β-Si3N4(0001) with NH2 and NH coverages of 6.0 and 6.0 nm⁻², etch step (*N)2(*NH)Si(OCH3) + HF(g) + H2O(g) → (*N)2(*NH)SiF + CH3OH(g) + H2O(g) (HF replacing OCH3, with H2O as the proton's relay), in-plane cell area of 1.50 nm²; transition-state theory on HSE06-D3(BJ)//r²SCAN+rVV10 with a CCSD(T) cluster correction (remark: r2SCAN+rVV10 missed its lab check on barriers; a lower path may exist); log10 of the forward rate constant (s⁻¹) at 25 °C, starting from the adsorbed reactant: -19.0; log10 of the forward rate constant (s⁻¹) at 250 °C, starting from the adsorbed reactant: -5.9; log10 of the forward rate constant (s⁻¹) at 600 °C, starting from the adsorbed reactant: 1.2
SnCl2(s) → SnCl2(g), chain structure, space group Pnma, 4 formula units per primitive cell; rev-vdW-DF2 (remark: this method missed its lab check on differences between like compounds; probably too high, as the crystal has no thermal expansion or disorder; the crystal's vibrations may need more k-points); solid-to-vapor entropy change at 1 bar and 298 K: 175 J/(mol K)
clean tungsten (110) surface, ordered monolayer of the thiol C6H5F9S (R-SH → RS* + ½ H2, R = 1H,1H,2H,2H-perfluorohexyl); optB88-vdW on rev-vdW-DF2 geometries (remark: this kind of calculation missed its lab check); optimal packing density among 2.36, 2.83 and 3.54 (lowest energy per molecule): 2.36 molecules/nm²
S vacancy near the interface of an amorphous HfO2 layer on a WS2 monolayer, interface 2, 1.5 Å into the single-layer WS2, bonded to 3 W; HISS (remark: one site in one model; the same calculation in HSE06 missed its lab check); spacing of the (q/q−1) and (q+1/q) charge transition levels, U_eff = ε(q/q−1) − ε(q+1/q), at q = -1: 0.80 eV
niobium subnitride [P-31m], Mo_i diffusion; HSE06 on r²SCAN geometries (remark: not checked against measurements; a lower, disordered structure isn't counted; a hybrid on so coarse a k-mesh is unreliable in a metal); migration barrier within the (001) plane: 1.26 eV
a-Al2O3 (7.2 OH/nm²), reaction Ru(tmm)(CO)3 → Ru(tmm)(CO)2* + CO (Ru(tmm)(CO)3 = tricarbonyl(trimethylenemethane)ruthenium) at a full inhibitor layer of ethanol (bound by EtOH + OH* → C2H5O* + H2O; 5.4 per nm²), 10 Pa gas pressure, 1.11 nm² cell; transition-state theory on ωB97M-V//r²SCAN+rVV10 (remark: not checked against measurements; from a constrained structure, not a true saddle; one patch of a glass that a learned potential made; the slab has a lower form; with estimated vibrations); log10 k_fwd (k_fwd in s⁻¹, adsorbed reactant) at 250 °C: -30.3
Ge(100)-(2×1), with one H on each dimer atom, inhibitor layer of (dimethylamino)trimethylsilane (bound by SiMe3(NMe2) + H* → SiC3H9* + C2H7N), 1.28 nm² cell; optB88-vdW//r²SCAN+rVV10 (remark: r2SCAN+rVV10 missed its lab check on layers' densities and losses; this layer may not form); differential reaction energy per molecule between coverages of 0 and 0.8 nm⁻²: -0.19 eV; differential reaction energy per molecule between coverages of 0.8 and 1.6 nm⁻²: -0.26 eV; differential reaction energy per molecule between coverages of 1.6 and 2.3 nm⁻²: 0.10 eV
an O vacancy holding one H in amorphous In-Zn oxide (In:Zn = 1:1), mean over 3 sites with 1 In + 2 Zn around the site, Fermi level at the conduction band minimum, against ½O2 and ½H2; DFT-HSE06 (remark: a learned potential made the glass; not checked against measurements; some of its traps are shallow in r2SCAN, and may ionise in a larger cell); defect formation energy E^f[X^q] for q = -1: 4.19 eV
Ru [P63/mmc], free-standing 0.94 nm thick (10-10) film, 8 atomic layers, both faces Ru-terminated and cut 0.78 Å above the next layer; DFT-r2SCAN (remark: not checked against measurements; magnetic here, unlike the bulk, perhaps spuriously); per-atom excess energy E_exc vs. bulk (0 K): 0.576 eV/atom; excess energy normalized by the nominal surface area at 0 K: 3.20 J/m²
cleavage of the Si–O bond by aqueous F⁻ in the SiF3-OSi(OH)3 cluster model of SiO2, extra explicit waters: 3, etchant: 1 M, mechanism: associative, path: alternative to the lowest found; ωB97M-V/SMD//B3LYP-D4 (remark: this method missed its lab check; rough, as a constrained structure stands in for a saddle); activation free energy at 25 °C (largest rise from the reactants or any earlier minimum): 51.9 kJ/mol
methylated amorphous SiO2 (a model of SiOCH), with 2.8 Si-CH3 and 1.4 OH per nm², bis(ethylcyclopentadienyl)ruthenium adsorbed on a full inhibitor layer of acetic acid (bound by AcOH + OH* → C2H3O2* + H2O; 0.7 per nm²), 1.45 nm² cell, gas at 10 Pa; transition-state theory on optB88-vdW//r²SCAN+rVV10 (remark: not checked against measurements; one patch of a glass that a learned potential made; the slab may have a lower form; with estimated vibrations); common logarithm of the fraction of sites occupied by the intact molecule at equilibrium at 250 °C, disregarding reactions: -6.1
Cu occupying Al sites at the coincidence-lattice interface of Al3Sc(111) against N-terminated TiN(111), one impurity atom per 0.87 nm², near-coincidence match of 1:4 surface cells, in-plane rotation 0°, misfit accommodated by straining TiN -3.4% and -3.4%; DFT-PBEsol (remark: the same calculation in r2SCAN missed its lab check; an idealized interface, with no sites tried inside the TiN; the conductor would break within itself first); Rice-Wang change in cleavage work per impurity atom (negative when embrittling), impurity left on the Al3Sc side of the cleaved interface: 0.39 eV